Simulation summary

indium gallium oxide (amorphous, 2 In per 1 Ga), In atom (bonded to 6 O; 3.83 Å from the defect) at interstitial H (charge -1; as a hydroxyl; nearest metals Ga at 2.3 Å, In at 2.6 Å, Ga at 2.7 Å, In at 3.0 Å and Ga at 3.5 Å) by r²SCAN (remark: not checked against measurements; a learned potential made the glass; it may ionize in a larger cell; metals trap two of the electrons, and in HSE06 such forms are almost never as stable as charge +1; includes a lasting rearrangement of the glass; without the cell's charged background, about 0.2 eV higher per unit of positive charge; with the core hole its sign may differ) → initial-state In 1s binding energy relative to the average for indium in the defect-free film -0.34 eV, initial-state In 1s core-level binding energy shift relative to the same atom in the defect-free structure -0.09 eV
hexagonal La2O3 (P-3m1), interstitial H, net spin 0 μB at charge +1 and 1 μB at charge 0 by HISS (remark: one charge is never the lowest (negative U); from an extrapolated curve; such values missed their lab check) → Franck–Condon energy E_FC in final charge state 0, from the ground-state geometry of initial charge state +1 0.95 eV, Huang–Rhys factor on the q = 0 potential energy surface, starting from the q = +1 structure 29
[HfF3(OH)3]²⁻(aq) + HF(aq) ⇌ [HfF4(OH)2]²⁻(aq) + H2O by ωB97M-V/SMD//B3LYP-D4 with 12 explicit outer waters plus a DLPNO-CCSD(T) correction found without them (remark: not checked against measurements, and ωB97M-V/SMD's mean absolute error on binding constants is 1.8 log units) → decimal logarithm of the equilibrium constant K at 25 °C 9.6
the gas-phase reaction Fe(C2H4)(CO)4 → Fe(CO)4 + C2H4 by a collision-limit estimate on PBE0-D3(BJ) (remark: not checked against measurements; a ground state's spin is unsure) → common logarithm of an upper bound on the high-pressure-limit rate constant in s⁻¹ at 200 °C 7.1, common logarithm of an upper bound on the high-pressure-limit rate constant in s⁻¹ at 300 °C 9.2, common logarithm of an upper bound on the high-pressure-limit rate constant in s⁻¹ at 400 °C 10.8
an isolated pair of neutral Sr and Nb atoms, lowest electronic state found, relative to the separate atoms by scalar-relativistic LDA (remark: not checked against measurements) → energy relative to the separated atoms at R = 0.7 Å 764.3 eV, energy relative to the separated atoms at R = 0.8 Å 480.6 eV, energy relative to the separated atoms at R = 0.9 Å 307.3 eV, energy relative to the separated atoms at R = 1 Å 197.4 eV, energy relative to the separated atoms at R = 1.1 Å 128.0 eV, energy relative to the separated atoms at R = 1.2 Å 83.30 eV
indium zinc oxide (amorphous, 1 In per 3 Zn), O atom (bonded to 4 Zn; 3.78 Å from the defect) at interstitial H (charge -1; as a hydroxyl; nearest metals In at 2.3 Å, Zn at 2.4 Å, Zn at 2.6 Å, In at 2.7 Å and Zn at 2.7 Å) by HSE06 on r²SCAN geometries (remark: such values missed their lab check; a learned potential made the glass; it may ionize in a larger cell; metals trap two of the electrons, and in HSE06 such forms are almost never as stable as charge +1) → ¹⁷O NMR quadrupolar coupling parameter C_Q 5.75 MHz
the gas-phase reaction Al(CH3CH(CH2)CH3)2F → Al(CH3CH(CH2)CH3)(CH3CHCH2)F + CH3 by a collision-limit estimate on CCSD(T)//PBE0-D3(BJ) with Lindemann falloff (remark: not checked against measurements) → decadic logarithm of the maximum rate coefficient in s⁻¹ at 300 °C in 100 Pa of N2 -10.8
InGaZnO4 (R3m) containing 1.4×10²¹ cm⁻³ of Zr_In defects (11.1% of In sites), crystal with Ga and Zn in separate layers, periodic array of neutral dopants, at the undoped r2SCAN lattice, no spin-orbit coupling by LAK on r²SCAN geometries (remark: not checked against measurements) → E_F relative to the CB edge (undoped host, equal number of excess electrons, jellium countercharge) 1.312 eV
α-cristobalite SiO2(101) with 4.9 F per nm², ligand transfer F* + NbCl5 → Cl* + NbFCl4, which hands Cl to a top Si atom (originally bonded to 3 O and 1 F), 1.63 nm² cell by r²SCAN+rVV10 → ΔZPE of activation from the adsorbed state -0.01 eV, change in zero-point energy from the separated reactants to the transition state 0.01 eV, zero-point energy change upon adsorption prior to reaction 0.02 eV, ZPVE correction to ΔE_rxn (separated products relative to separated reactants) -0.02 eV
Al2La (Fd-3m), La on Al's site paired with one Al vacancy by RPBE (remark: not checked against measurements) → complex binding energy for Al vacancy and La on Al's site (isolated defects minus complex) 0.65 eV
solution-phase reaction H3PO4 + GeH3(OH) → H2O + P(O)(OH)2(OGeH3) (solvent: water), undissociated molecules at 1 mol/L in pure water, no explicit solvent by LC-ωPBE-D3(BJ)/SMD//B3LYP-D4 (remark: checked against only a few measurements) → Δ_rG(25 °C) -13.6 kJ/mol
Pt (Fm-3m), substitutional W dopant by GGA-PBEsol (remark: this method missed its lab check) → formation energy relative to the unstrained crystal at -1.5% hydrostatic volume strain 3 meV, formation energy relative to the unstrained crystal at +1.5% hydrostatic volume strain -2 meV, formation energy shift under -2% in-plane biaxial strain on (111) 64 meV, formation energy shift under +2% in-plane biaxial strain on (111) 60 meV, formation energy relative to the unstrained crystal at -1% strain under [100] uniaxial stress 2 meV, formation energy relative to the unstrained crystal at +1% strain under [100] uniaxial stress 1 meV
H-passivated Si(100)-2×1 surface made up of H–Si–Si–H dimers, band of the Si-H stretch of SiH bonded to three Si (8 modes per cell), 1.2 nm² cell by r²SCAN+rVV10 → mean bond length ⟨r⟩ of the stretching bonds 1.493 Å, Cartesian IFC between the bonded atoms in the bond direction 16.1 eV/Å²
aqueous cleavage of the Si-O bond of Si(CH3)3-OSi(OH)3 (a cluster model of a silylated oxide or low-k film) by water, 3 further explicit waters, in pure water, direct path with no adduct by ωB97M-V/SMD//B3LYP-D4 (remark: this method missed its lab check) → electronic energy of the entrance-channel complex relative to the separated-reactant asymptote -45.0 kJ/mol, electronic energy of the transition state relative to the separated reactants (Si-O forms, Si-O breaks and 3 H transfers) 91.8 kJ/mol, electronic energy of the product complex relative to the isolated reactants -29.4 kJ/mol
aluminum-doped HfO2, monoclinic P21/c polymorph, 18.8% cation-site substitution, 4.69% of O sites vacant as compensation, stress-free, one quasi-random Hf26Al6O61 cell by r²SCAN+rVV10 → Z*(Al), mean 3.25 e, Z*(Hf), mean 4.98 e, Z*(O), mean -2.44 e
free-standing monolayer WS2 (2H) under 2% biaxial compression by dielectric-dependent range-separated hybrid r²SCAN (remark: such values missed their lab check) → absolute VBM energy (vacuum level = 0) -6.36 eV
θ-Al2O3, vacancy–Si defect pair (V(O)–Si(Al)), in its lowest form at each charge by r²SCAN (remark: not checked against measurements) → defect relaxation volume in charge state +1 at E_F = E_VBM -3.3 Å3, V_rel (q = +1, E_F = CBM) 3.9 Å3, dE_f/dε_∥ ((001) biaxial strain, tension positive, charge state +1, E_F = E_VBM) 71 meV/%, dE_f/dε (uniaxial stress ∥ [100], tensile ε > 0, q = +1, E_F = E_VBM) -51 meV/%
reaction Ir(CH2CHCHCH2)(Cp)* → Ir(CH2CHCCH2)(Cp)* + H* on Ir(111) by harmonic transition-state theory on RPBE//rev-vdW-DF2 → log10 of the reverse rate constant in s⁻¹ at 300 °C, per site at unit coverages -9.1, log10 of the reaction probability per gas-surface collision at 300 °C -10.1
fifth transition state in the aqueous cleavage of the Ge-O bond of Ge(OH)2F-OSiH3 (a cluster model of SiGe's oxide) by HF, 3 further explicit waters, etchant at 1 mol/L, associative path; at this point: Ge-O breaks by ωB97M-V/SMD//B3LYP-D4 → Ge-O Wiberg bond order (bond to the leaving group) 0.10, IAO partial charge of the central Ge 1.80 e, leaving O atom charge (IAO) -0.89 e
amorphous InGaZnO4 with 6.9 OH groups/nm², surface In atom (bonded to 4 O, and to Cl of the adsorbate; 1.3 Å below the adsorbate-free surface's top heavy atom) beside reacted SiMe3Cl (split into C3H9Si (on O) and Cl (on In)), coverage 0.86 per nm² by PBEsol ΔSCF on r²SCAN+rVV10 geometries (remark: its lab check passed, but had no case like this; one small patch, and a learned potential made the glass; the surface is metastable, as it has a lower form; its calibration, in a metal, may not carry over; other products may be lower) → indium 3d5/2 ionisation energy referred to the adsorbate-free surface's vacuum level after calibration against a single measured line 449.54 eV
the reaction CH3N* → CH2N* + H* on Si-terminated IrSi(011) (axes b < a < c) by harmonic transition-state theory on optB88-vdW//rev-vdW-DF2 (remark: the same calculation in rev-vdW-DF2 missed its lab check on barriers) → log10(k_1/s⁻¹), forward step, T = 200 °C 8.5, log10(k_1/s⁻¹), forward step, T = 300 °C 9.2, log10(k_1/s⁻¹), forward step, T = 400 °C 9.7, log10 of the reverse rate constant in s⁻¹ at 300 °C, per site at unit coverages 6.2
isolated neutral Ga–Ba atom pair, lowest electronic state found, relative to the separate atoms by scalar-relativistic MP2 (remark: not checked against measurements) → energy relative to the separated atoms at R = 0.4 Å 4808.1 eV, energy relative to the separated atoms at R = 0.45 Å 3375.0 eV, energy relative to the separated atoms at R = 0.5 Å 2438.1 eV, energy relative to the separated atoms at R = 0.6 Å 1371.2 eV, energy relative to the separated atoms at R = 0.7 Å 816.4 eV, energy relative to the separated atoms at R = 0.8 Å 492.5 eV
NO on a (2×1)-O overlayer at threefold hollows on Mo(110), θ_O = 1/2 ML, coverage 0.89 per nm², intact by vdW-DF2 (remark: not checked against measurements; a bond of the surface opens) → ΔE_ads (negative means binding) -2.26 eV
gaseous SiCl2(SMe2), name: dichloro(dimethyl sulfide)silicon by ωB97M-V//ωB97X-D3(BJ) → Si 3s character of the orbital vacated on vertical ionization 31 %, Si 3p character of the orbital vacated on vertical ionization 29 %, Cl 3p character of the orbital vacated on vertical ionization 25 %, S 3p character of the orbital vacated on vertical ionization 10 %, RMS radius of the vertically ionized orbital 2.0 Å
gaseous AlCl2(OH), name: dichloro(hydroxo)aluminium by binary-encounter-Bethe (BEB) theory on Hartree-Fock orbitals with an ωB97M-V threshold (remark: not checked against measurements) → k_iz (Maxwellian, T_e = 2 eV) 1.1e-16 m³/s, k_iz (Maxwellian, T_e = 3 eV) 1.3e-15 m³/s, k_iz (Maxwellian, T_e = 5 eV) 1.1e-14 m³/s, k_iz (Maxwellian, T_e = 10 eV) 6.3e-14 m³/s
3-cation-layer brookite TiO2(100) slab in vacuum, indexed on a 9.2 × 5.4 × 5.1 Å cell, bare by r²SCAN+rVV10 (remark: not checked against measurements) → surface stress f along the 5.12 Å cell axis (f > 0 for tension) -3.79 N/m, in-plane surface stress normal to the 5.12 Å lattice vector (positive = tensile) -1.29 N/m, magnitude of the surface shear stress along the 5.12 Å cell edge 0.00 N/m
indium gallium oxide (amorphous, 1 In per 1 Ga), Ga atom (bonded to 4 O; 3.12 Å from the defect) at an O vacancy holding two H (charge 0; as two H on metals; the missing O was bonded to 2 In and 1 Ga; nearest metals Ga at 1.9 Å, In at 2.1 Å, In at 2.2 Å, Ga at 3.6 Å and In at 3.7 Å) by r²SCAN (remark: not checked against measurements; a learned potential made the glass; with the core hole its sign may differ) → initial-state Ga 1s binding energy relative to the average for gallium in the defect-free film -0.30 eV, initial-state Ga 1s core-level binding energy shift relative to the same atom in the defect-free structure -0.06 eV
the gas-phase dissociation SiMe(OMe)2⁺ → SiMe(OMe) + OCH3⁺ (rearranged) by ωB97M-V//ωB97X-D3(BJ) (remark: not checked against measurements) → E_diss at 0 K 4.51 eV
bare NiAl(110), intact adsorbed MeSH, coverage 1.08 per nm² by r²SCAN on r²SCAN+rVV10 geometries → work function after adsorption 3.91 eV
single Pt_Si defect 2.5 Å beneath the Si-terminated t-MoSi2(112) surface by RPBE on rescaled rev-vdW-DF2 geometries (remark: the same calculation in rev-vdW-DF2 missed its lab check on pure metals) → energy to replace one silicon atom with platinum using the elemental solids as reservoirs 1.57 eV, energy of the impurity at this site relative to the same kind of site 4.4 Å deep (negative means more stable here) -0.54 eV
hydroxyl-terminated monoclinic HfO2(-111) with 2.3 terminal and 2.3 bridged OH per nm², band of the wag of CH2 bonded to C and Zn (mixed with the rock of CH3 bonded to C; one mode per cell) at the reacting site after the step O-H* + ZnEt2 → O-ZnEt* + C2H6, 1.3 nm² cell by r²SCAN+rVV10 (remark: the product may have lower forms) → contrib. of named motion to band 51 %
CoCl2 surface with (10-14) orientation, top Co atom (originally bonded to 5 Cl) carrying 1 C2H5 (the surface has 1 Cl fewer), 1.49 nm² cell by r²SCAN+rVV10 (remark: another spin state is close in energy; its electronic state is in doubt) → Bader charge on Co 1.05 e, Q_Bader(ligands, total) -0.03 e, Δz(Co), outward positive 0.06 Å, shortest cobalt–surface bond length 2.26 Å, number of surface atoms still bonded to the Co atom 4